First-principles data

Within HSE06, Cu3BaS3 (space group R-3) is found to have a density of electronic states g(E) within roughly 0.4 eV on either side of the Fermi level of 0.492 states/eV per atom.

Germanium-site indium in Nb2Zr3Ge3 (space group P63/mcm) (on 1 of 12 sublattice sites) was studied in r2SCAN+SOC, where its density of electronic states g(E) within roughly 0.4 eV on either side of the Fermi level equals 0.532 states/eV per atom.

Within PBEsol, neutral hydrogen at an interstitial site in BiY6P2Te3 (space group P-1) (36-atom supercell) is found to have a density of electronic states g(E) within roughly 0.4 eV on either side of the Fermi level of 0.307 states/eV per atom.

Within r²SCAN, AgPdSc2 (space group Fm-3m) is found to have a density of electronic states g(E) within roughly 0.4 eV on either side of the Fermi level of 0.728 states/eV per atom.